Calculations on CsNa2Pb2F7 (space group I4/mmm, tetragonal) with HSE06 under pressure (with r²SCAN's cells and pressures) yield a HSE06 volume deformation potential of the minimum direct band gap of 4.52 eV.

With r²SCAN+U, we obtain for ferrous chromate (space group I4_1md, tetragonal) a calculated density of 4.92 g/cm3, an energy relative to the most stable decomposition products of 127 meV per atom and a N(EF) of 0.21 per eV per atom.

Calculations on LaYIr4 (space group R-3m, rhombohedral) with r2SCAN meta-GGA yield a net magnetic moment μ of 0.0 μ_B/atom.

With r2SCAN meta-GGA, we obtain for NaPtAs (space group Cmcm, orthorhombic) an atomic volume of 19 Å^3/atom.